Simulation summary

formula	space group	method	remark	result
Zn4OS3	P-43m	r²SCAN	signs depend on the cell's orientation	ionic contribution to the Pockels coefficient r41 0.05 pm/V
Al2CS	P-4m2	r²SCAN	signs depend on the cell's orientation	ionic contribution to the Pockels coefficient r51 0.44 pm/V; ionic contribution to the Pockels coefficient r13 0.47 pm/V
10H-SiC	P3m1	r²SCAN	signs depend on the cell's orientation	ionic contribution to the Pockels coefficient r33 0.68 pm/V